Q: What does HSE06 with spin–orbit coupling give for holes in tetragonal lead tellurite?
A: The peak thermoelectric power factor per relaxation time at room temperature is 16 ×10¹⁰ W/(m K² s), the peak thermoelectric power factor per relaxation time at 600 K is 26 ×10¹⁰ W/(m K² s) and the peak thermoelectric power factor per relaxation time at 900 K is 29 ×10¹⁰ W/(m K² s).

Task: estimate the HSE06 with spin–orbit coupling result for holes in Ba3Sc4O9 [R-3].
Answer: peak thermoelectric power factor per relaxation time at room temperature 12 ×10¹⁰ W/(m K² s), peak thermoelectric power factor per relaxation time at 600 K 28 ×10¹⁰ W/(m K² s) and peak thermoelectric power factor per relaxation time at 900 K 36 ×10¹⁰ W/(m K² s)

Q: What does HSE06 with spin–orbit coupling give for electrons in Sr3Al2As4 [C2/c]?
A: The peak thermoelectric power factor per relaxation time at room temperature is 14 ×10¹⁰ W/(m K² s), the peak thermoelectric power factor per relaxation time at 600 K is 31 ×10¹⁰ W/(m K² s) and the peak thermoelectric power factor per relaxation time at 900 K is 43 ×10¹⁰ W/(m K² s).

Q: What does r2SCAN with spin–orbit coupling give for electrons in BHO4Zn2 [P2_1]?
A: The peak thermoelectric power factor per relaxation time at room temperature is 2.8 ×10¹⁰ W/(m K² s), the peak thermoelectric power factor per relaxation time at 600 K is 8.0 ×10¹⁰ W/(m K² s) and the peak thermoelectric power factor per relaxation time at 900 K is 14 ×10¹⁰ W/(m K² s).

Task: estimate the r2SCAN with spin–orbit coupling result for electrons in La2S6ScY [P2_1/c].
Answer: peak thermoelectric power factor per relaxation time at room temperature 11 ×10¹⁰ W/(m K² s), peak thermoelectric power factor per relaxation time at 600 K 20 ×10¹⁰ W/(m K² s) and peak thermoelectric power factor per relaxation time at 900 K 25 ×10¹⁰ W/(m K² s)

Q: What does r2SCAN with spin–orbit coupling give for holes in BaMgO8Si2Sr2 [P-3m1]?
A: The peak thermoelectric power factor per relaxation time at room temperature is 19 ×10¹⁰ W/(m K² s), the peak thermoelectric power factor per relaxation time at 600 K is 30 ×10¹⁰ W/(m K² s) and the peak thermoelectric power factor per relaxation time at 900 K is 35 ×10¹⁰ W/(m K² s).

Task: estimate the r2SCAN with spin–orbit coupling result for electrons in Cu2HgSe4Si [I-42m] (remark: The undoped crystal's own electrons and holes change the coefficient by 10 μV/K or more up to 10¹⁸ per cm³ at 600 K and up to 10¹⁹ at 900 K, and the second set's often at heavier doping and lower temperature too. Those values hang on the gap, and on giving electrons and holes the same relaxation time. r2SCAN usually makes a gap too narrow. HSE06 gives these bands a gap of 0.88 eV).
Answer: peak thermoelectric power factor per relaxation time at room temperature 4.1 ×10¹⁰ W/(m K² s), peak thermoelectric power factor per relaxation time at 600 K 14 ×10¹⁰ W/(m K² s) and peak thermoelectric power factor per relaxation time at 900 K 26 ×10¹⁰ W/(m K² s)

Q: What does r2SCAN with spin–orbit coupling give for holes in AuAsSe [Pca21] (remark: The undoped crystal's own electrons and holes change the coefficient by 10 μV/K or more up to 10¹⁹ per cm³ at 600 K and up to 10¹⁹ at 900 K, and the second set's often at heavier doping and lower temperature too. Those values, of which some even have their sign reversed, hang on the gap, and on giving electrons and holes the same relaxation time. r2SCAN usually makes a gap too narrow. HSE06 gives these bands a gap of 0.71 eV)?
A: The peak thermoelectric power factor per relaxation time at room temperature is 16 ×10¹⁰ W/(m K² s), the peak thermoelectric power factor per relaxation time at 600 K is 35 ×10¹⁰ W/(m K² s) and the peak thermoelectric power factor per relaxation time at 900 K is 51 ×10¹⁰ W/(m K² s).